With ωB97X-D3(BJ), we obtain for the oxidative addition RhCl(CO)(g) + N₂H₄(g) → Rh(NH₂)₂Cl(CO)(g) a length of the broken N–N bond at the product geometry of 3.59 Å, a N–N Mayer bond order in the product (cleaved bond) of 0.20, a d(Rh–N) of the new bond in the product of 1.86 Å, a Mayer bond order of the product's new rhodium–nitrogen bond of 1.19 and a Hirshfeld atomic charge q(Rh) in the product of 0.42 e.
Calculations on the pre-reactive complex for the oxidative addition reaction W(CO)₅ + N₂H₄ → W(NH₂)₂(CO)₅ in the gas phase (singlet state) with ωB97X-D3(BJ) yield an interatomic distance for the N–N bond that undergoes cleavage of 1.43 Å, a Mayer bond index of the scissile N–N bond of 1.06, a W···N separation for the shorter bond made in the reaction of 2.33 Å, a Mayer bond order (MBO) of the shorter W–N bond made in the reaction of 0.40, a W–N distance for the longer bond formed in the reaction of 3.20 Å and a Mayer bond order of the longer W-N bond formed in the reaction of 0.00.
Calculations on the gas-phase RhCl(PF₃)₂ + N₂H₄ → Rh(NH₂)₂Cl(PF₃)₂ oxidative addition transition state (singlet pathway) with ωB97X-D3(BJ) (remark: spin-contaminated) yield a length of the breaking N–N bond of 2.05 Å, a Mayer bond order of the breaking N-N bond of 0.55, a Rh-N distance (shorter forming bond) of 1.99 Å, a Rh-N Mayer bond order (shorter forming bond) of 0.73, a Rh-N distance (longer forming bond) of 2.21 Å and a Rh-N Mayer bond order (longer forming bond) of 0.59.
Calculations on the pre-reactive complex for the oxidative addition reaction MoCl₄ + N₂H₄ → Mo(NH₂)₂Cl₄ in the gas phase (2S+1 = 3) with ωB97X-D3(BJ) yield an interatomic distance for the N–N bond that undergoes cleavage of 1.45 Å, a Mayer bond index of the scissile N–N bond of 1.03, a Mo···N separation for the shorter bond made in the reaction of 2.25 Å, a Mayer bond order (MBO) of the shorter Mo–N bond made in the reaction of 0.47, a Mo–N distance for the longer bond formed in the reaction of 3.22 Å and a Mayer bond order of the longer Mo-N bond formed in the reaction of 0.03.
With ωB97X-D3(BJ), we obtain for the reactant complex of the gas-phase oxidative addition Rh(acac) + N2H4 → Rh(acac)(NH2)2 (triplet; acac: acetylacetonate) an interatomic distance for the N–N bond that undergoes cleavage of 1.44 Å, a Mayer bond index of the scissile N–N bond of 1.06, a Rh···N separation for the shorter bond made in the reaction of 2.16 Å, a Mayer bond order (MBO) of the shorter Rh–N bond made in the reaction of 0.45, a Rh–N distance for the longer bond formed in the reaction of 2.97 Å and a Mayer bond order of the longer Rh-N bond formed in the reaction of 0.02.